MgZn3Se4 in P-43m, Mo on Mg's site, an ordered alloy; HSE06 hybrid DFT; most positive stable charge: 2 e